First-principles data

Task: estimate the PBEsol result for the band of the O-H stretch of hydrogen-bonded OH bonded to Hf (one mode per cell) at the reacting site before the step O-Hf(C5H5)(OH)2* + H2O → O-Hf(OH)3* + CpH (earlier: HfCp(NMe2)3 binds at O-H and loses NMe2 as HNMe2, then H2O replaces the grafted group's NMe2 with OH, releasing HNMe2 (twice)) on α-cristobalite SiO2(101) with a single-silanol density of 4.9 nm⁻² (1.6 nm² cell) (remark: not checked against measurements).
Answer: absolute IR intensity A per cell (E-field perpendicular to the surface) 150 km/mol

Task: estimate the r2SCAN+rVV10 result for the band of the Si-N stretch of NH2 bonded to Si (one mode per cell) at the reacting site after the step N-H* + SiMe3Cl → N-SiMe2Cl* + CH4 on β-Si3N4(0001) with surface densities of 6.0 nm⁻² for NH2 and 6.0 nm⁻² for NH (1.5 nm² cell) (remark: not checked against measurements; the product may have lower forms).
Answer: absolute IR intensity A per cell (E-field perpendicular to the surface) 16 km/mol

Q: What does PBEsol give for the band of the antisymmetric deformation of SiH3 bonded to Ge (mixed with the antisymmetric deformation of SiH3 bonded to Si; 2 modes per cell) at the reacting site after the step Si2H6(g) → SiH3* + SiH3* (at two bonded surface atoms (bare Si and bare Ge)) on otherwise H-covered Si(110) (1.3 nm² cell) (remark: not checked against measurements; the product may have lower forms)?
A: The absolute IR intensity A per cell (E-field perpendicular to the surface) is 5.2 km/mol.